solid Gd(bipy)(C6H9O2)3 (C6H9O2 has SMILES CCC(=O)C=C(C)[O-]), hypothetical P21/c molecular crystal with 4 formula units in the primitive cell, packing taken from the Er analog by rev-vdW-DF2 -> mean r(Gd–O) 2.350 angstrom, mean r(Gd–N) 2.588 angstrom, intermolecular d_min(O···H) 2.28 angstrom, intermolecular d_min(C···H) 2.63 angstrom, smallest intermolecular C–C separation 3.25 angstrom